DFT results

Crystal	Symmetry	Functional	Result
hexagonal Y<sub>7</sub>As<sub>3</sub>	P6<sub>3</sub>mc	DFT (PBE)	density 5.27 g/cm³; energy above competing phases 40 meV/atom; cohesive energy 4.72 eV/atom; states at Fermi level 0.93 per eV per atom
tetragonal NaHfTaWO<sub>8</sub>	I-4	DFT (r2SCAN)	density 8.39 g/cm³; cohesive energy 6.70 eV/atom
orthorhombic ScZrGe<sub>2</sub>	Amm2	DFT (PBE)	density 6.11 g/cm³; energy above competing phases 3 meV/atom; cohesive energy 5.26 eV/atom; states at Fermi level 0.39 per eV per atom
orthorhombic LiY<sub>2</sub>CuGe<sub>2</sub>	Pmmn	DFT (r2SCAN)	density 5.59 g/cm³; cohesive energy 4.35 eV/atom; states at Fermi level 0.14 per eV per atom